Calculated properties

Calculations on amorphous SnO$_{2}$-ZnO-Al$_{2}$O$_{3}$-Ga$_{2}$O$_{3}$ (molar ratio 49.7:32:14.8:3.6) with r²SCAN+rVV10 (remark: a learned potential made the glass) yield an electronic dielectric constant of 3.78 and a static dielectric constant of 12.9.

With r²SCAN+rVV10, we obtain for amorphous In$_{2}$O$_{3}$-SnO$_{2}$-ZnO (33.3 mol% SnO$_{2}$ and 27.8 mol% ZnO, balance In$_{2}$O$_{3}$) (remark: a learned potential made the glass) an electronic dielectric constant of 4.44 and a static dielectric constant of 15.8.

Calculations on amorphous ZrO$_{2}$-BaO-TiO$_{2}$ (molar ratio 51:28:21) with r²SCAN+rVV10 (remark: a learned potential made the glass) yield an electronic dielectric constant of 4.16 and a static dielectric constant of 19.1.

With r²SCAN+rVV10, we obtain for amorphous Si10Al7Te83 oxide (remark: a learned potential made the glass) an electronic dielectric constant of 4.24 and a static dielectric constant of 21.1.